DFT results

## Ba2ZrTiO6 in Pmm2, +3% biaxial strain in (001), no Poisson relaxation
DFT-LDA results
strain energy per atom: 28.58 meV/atom
mean biaxial stress (tension positive): 10.91 GPa

## Cs2Pb2Cl3Br3 in Pmmm
GGA-PBEsol results
unit-cell parameter a: 5.589 Å
unit-cell parameter b: 5.895 Å
unit cell dimension c: 11.51 Å
ρ_calc: 4.495 g/cm^3
average nearest-neighbor distance: 3.084 Å
smallest first-neighbour distance of chlorine: 2.790 Å